crystal & system & functional & remark & energy of the SnS2 valence-band top with respect to the polar layer's valence-band top [eV] & SnS2 VBM vs. vacuum below the polar layer [eV] & CBM offset ΔE_CBM of SnS2 referenced to the polar layer [eV] & lowest conduction-band energy of SnS2 referred to the vacuum on the polar-layer side of the heterostructure [eV] \\
\hline
monolayer SnS2 on a polar monolayer of α-In2Se3-type In2Te3 & 2×2 on √3×√3 cells, rotated by 30°, the polar layer strained to fit, the polar layer's dipole away from SnS2, which lies on its sixfold side & rev-vdW-DF2 & not checked against measurements; rough, as the gap is nearly or fully closed & -1.368 & -5.967 & -0.466 & -4.536 \\